Calculated properties

Formula	Space group	Theory	Result
CuSe₂	P6₃/mmc	DFT-r2SCAN	nearest neighbours (Se–Se) 2.35 Å; nearest neighbours (Cu–Se) 2.55 Å
SnPb₅Br₁₂	C2/m	r2SCAN+rVV10	nearest neighbours (Sn–Br) 3.00 Å; nearest neighbours (Pb–Br) 3.04 Å
TaYSr₂O₆	Fm3̄m	DFT-r2SCAN	nearest neighbours (Ta–O) 1.98 Å; nearest neighbours (Y–O) 2.20 Å; nearest neighbours (Sr–O) 2.95 Å
Au₃K₃Sb₂	R3̄m	r2SCAN+rVV10	nearest neighbours (Au–Sb) 2.68 Å; nearest neighbours (K–K) 3.43 Å; nearest neighbours (K–Sb) 3.46 Å